Simulation summary

compound; symmetry; system; method; remark; result
sapphire (alumina); -; Tc atom occupying an Al lattice site, net magnetization 3 μB (q = +1), 2 μB (q = 0); HISS; such barriers missed their lab check, and real ones can be far lower; Marcus hole-capture barrier, q = 0 2.43 eV
Ge(111), with one H on each top Ge atom; -; etch step (*Ge)SiBr3 + HCl(g) → *GeH + SiBr3Cl(g) (HCl breaking the last Si-Ge back bond), 1.25 nm² cell; rev-vdW-DF2//r2SCAN+rVV10; r2SCAN+rVV10 missed its lab check on barriers; "activation barrier relative to the adsorbed reactants 1.88 eV; barrier height relative to the separated reactants 1.68 eV; activation energy of the reverse reaction starting from the adsorbed products 2.10 eV; effective barrier (largest energy rise from an earlier to a later state along the pathway, including desorption) 1.88 eV"
clean Mo(100) surface after addition of 7.6 S/nm²; -; recoil ejection of Mo from the surface, Mo kicked along the outward surface normal with 8.432 eV, bonded by 9 Mo-Mo and 4 Mo-S bonds, 1.25 Å beneath the topmost atom, 0.79 nm² supercell, T = 0 K, single trajectory; r2SCAN molecular dynamics; -; "force pulling the Mo atom back toward the surface at 135.08 fs 1.24 eV/Å; force pulling the Mo atom back toward the surface at 177.55 fs 0.79 eV/Å; force pulling the Mo atom back toward the surface at 237 fs 0.22 eV/Å"
a single Sb adatom on monolayer WSe2; -; -; r2SCAN+rVV10; not checked against measurements; adsorption energy relative to the free atom (negative = bound) -0.251 eV
Ce-doped wurtzite ZnO with Ce on 2.08% of cation sites and charge-compensating vacancies on 2.08% of cation sites; -; σ = 0, single SQS configuration, Zn46CeO48; r2SCAN meta-GGA; not checked against measurements; kt² 8.2 %
formation of MoO(OH)(SH)Cl2 from MoO2Cl2 and H2S via gas-phase addition; -; -; ωB97M-V//ωB97X-D3(BJ); not checked against measurements; "enthalpy of reaction at 298 K 23.8 kJ/mol; Gibbs free energy of reaction at 100 °C and 1 bar 79.6 kJ/mol; Gibbs free energy of reaction at 200 °C and 1 bar 94.5 kJ/mol; Gibbs free energy of reaction at 300 °C and 1 bar 109.1 kJ/mol; Gibbs free energy of reaction at 400 °C and 1 bar 123.4 kJ/mol"
dinickel silicide (Ni2Si); Pnma; Nb atom occupying a Ni lattice site, most favorable crystallographically distinct site; r2SCAN meta-GGA; not checked against measurements; heat of solution of niobium (references: bulk Nb and bulk Ni) 1.00 eV
a-Al2O3 on a-InGaZn4O7; -; "O vacancy with added N (charge +4; spin moment 1 μB; 1.7 Å into the amorphous InGaZn4O7 from the interface; nearest its centre are N at 0.0 Å, O at 1.3 Å and O at 1.3 Å) in a stack"; PBEsol on HSE06 geometries; "atoms' shifts narrowly missed their lab check; one small model of the interface; includes a wider rearrangement of the stack; atoms move off their sites"; "initial-state O 1s BE shift due to the defect for the atom with the lower of 2 distinct values 3.5 Å from its center -0.47 eV; initial-state contribution to the defect-induced O 1s binding-energy shift ΔE_B of an individual atom 3.5 Å from the defect center (algebraically higher of 2 distinct shifts at that distance) 0.88 eV; defect-induced O 1s core-level binding-energy shift without final-state effects, for an individual atom 3.6 Å from the defect centre 0.66 eV; defect-induced Zn 2p core-level binding-energy shift without final-state effects, for an individual atom 3.7 Å from the defect centre 1.05 eV"
tetragonal germanium dioxide; -; Cu atom occupying a Ge lattice site, charge +1, spin 2, about C2v symmetry, nucleus: Cu with 6 O at 1.90 to 1.98 Å, part of the defect and with the most spin; DD-PBE0 on HSE06 geometries; -; local spin population from Voronoi analysis 1.120 electrons
reaction Hf(MeCp)2(NH2)* → Hf(MeCp)(NH2)* + (MeCp)* on Hf/N-terminated HfN(100); -; -; rev-vdW-DF2; "this method missed its lab check; only an estimate, as no saddle converged"; intrinsic activation energy of the surface step, from the adsorbed reactant 0.26 eV
O_1 on Pt(100); -; -; transition-state theory on RPBE with r2SCAN+rVV10's prefactor; the same calculation in r2SCAN+rVV10 missed its lab check on barriers; "hop frequency per pathway in the easiest direction at 25 °C 1.8e+07 s⁻¹; hop frequency per pathway in the easiest direction at 100 °C 2.2e+08 s⁻¹; hop frequency per pathway in the easiest direction at 250 °C 4.1e+09 s⁻¹; hop frequency per pathway in the easiest direction at 400 °C 2.1e+10 s⁻¹"
reaction Ti(N(CH3)2)3(Cp)* → Ti(cyclo[CCHCHCHCH])(N(CH3)2)3* + H* on Si-terminated C54-TiSi2(111) precovered with 17.6 Ti per nm²; -; surface cell area 1.82 nm²; harmonic transition-state theory on RPBE//rev-vdW-DF2; "the program warned about an electronic state; an adsorbed state may be short-lived; may be too fast, as any rise to the separated fragments isn't counted"; "log10(k_1/s⁻¹), forward step, T = 200 °C 12.8; log10(k_1/s⁻¹), forward step, T = 300 °C 13.0; log10(k_1/s⁻¹), forward step, T = 400 °C 13.1"